Computed values

Q: What does HSE06 hybrid DFT give for a defect pair of hafnium-site tungsten and hafnium-site yttrium in ZrHfO₄ (Pc, No. 7) (polar orthorhombic phase, Hf and Zr in alternate (001) planes, charge 0, spin 1/2, about C1 symmetry, nucleus: Zr with 7 O at 2.02 to 2.27 Å, 3.41 Å from the atom with the most spin) (remark: not checked against measurements; the sign means little, as η is near 1)?
A: The quadrupole coupling eQVzz/h of ⁹¹Zr is 23.2 MHz and the field-gradient asymmetry η is 0.90.

Task: estimate the DD-PBE0 on HSE06 geometries result for a defect pair of zirconium-site lanthanum and zirconium-site scandium in baddeleyite (ZrO₂) (charge -1, spin 1/2, about C1 symmetry, nucleus: Zr with 7 O at 2.02 to 2.37 Å, 2.09 Å from the atom with the most spin) (remark: this charge is never the stable one).
Answer: quadrupole coupling eQVzz/h of ⁹¹Zr -44.0 MHz and net spin on the atom (in its Voronoi cell) -0.017 electrons